Task: estimate the PBEsol result for rock-salt VC (Fm-3m) (+2.25% shear strain between [110] and [001]).
Answer: lowest zone-center optical phonon frequency (negative if imaginary) 571.4 1/cm

Task: estimate the MEAM (force field) result for osbornite (TiN) (+1% biaxial strain in the (111) plane).
Answer: lowest zone-center optical phonon frequency (negative if imaginary) 532.8 1/cm

Q: What does PET-OMat-S (machine-learned potential) give for MgHgSe2 (I-42d)?
A: The lowest zone-center optical phonon frequency (negative if imaginary) is 29.77 1/cm.

Task: estimate the SevenNet-0 (machine-learned potential) result for ZnPd6Hf (No. 123) (+1.5% biaxial strain in the (001) plane).
Answer: lowest zone-center optical phonon frequency (negative if imaginary) 74.44 1/cm

Q: What does PET-OMat-S (machine-learned potential) give for PdTe2 (P-3m1) (-2.25% uniaxial strain along [0001], other dimensions held)?
A: The lowest zone-center optical phonon frequency (negative if imaginary) is 71.89 1/cm.

Task: estimate the r2SCAN+D3(BJ) result for As4Se3 (R-3m) (at 3 GPa).
Answer: lowest zone-center optical phonon frequency (negative if imaginary) 35.03 1/cm

Task: estimate the optB86b-vdW result for PdMg2 (No. 139) (on the lattice of Ti2Pd).
Answer: lowest zone-center optical phonon frequency (negative if imaginary) 210.0 1/cm

Task: estimate the HSE06 result for CdKSbCl6 (No. 149) (-3% biaxial strain in the (0001) plane).
Answer: lowest zone-center optical phonon frequency (negative if imaginary) 35.84 1/cm